Computed values

- the gas-phase dissociation Nb(NEt2)3⁻ → Nb(NEt2)2⁻ + NEt2: ωB97M-V//ωB97X-D3(BJ) (remark: not checked against measurements) fragmentation energy at 0 K 3.30 eV